Computed values

(100)-oriented LaCu$_2$Ge$_2$ surface in I4/mmm, 8.5 Å thin film by GGA-PBE -> E$_{vac}$ − E$_F$ 3.91 eV
TiWN in P3m1, neutral Ti vacancy, 27-atom cell by GGA-PBE -> electronic DOS in a window of about ±0.4 eV centered on the Fermi energy 0.486 states/eV per atom
manganese metatitanate-I, substitutional vanadium on the Ti site, substituted fraction x = 1/8 by GGA-PBE -> total spin moment per cell 0.999 μ_B, largest on-site spin moment 4.303 μ_B
(100)-oriented orthorhombic Ag$_3$Sn surface, 4.8 Å thin film by WC (remark: doubtful: it includes the strain energy of another functional's geometry) -> surface energy σ 0.78 J/m^2
ordered SnSi$_{1.5}$Ge$_{0.5}$C$_2$ in Cm, neutral C on the Si site (next to 4 C), supercell of 30 atoms by GGA-PBE -> mean outward relaxation of the nearest neighbours around the defect -0.248 Å, maximum change in position of a host atom 0.252 Å
CaCu5-type LaCu$_5$, substitutional Hf on the La site, doped with 25% hafnium by SCAN -> electronic DOS in a window of about ±0.4 eV centered on the Fermi energy 0.558 states/eV per atom
Sb6SSe2Te6 in Cm, sheet, 2 layers by PBE+D3(BJ) -> computed band gap E$_g$ 0.38 eV
anti-CdI2-type disilver oxide by GGA-PBE -> electronic DOS in a window of about ±0.4 eV centered on the Fermi energy 0.537 states/eV per atom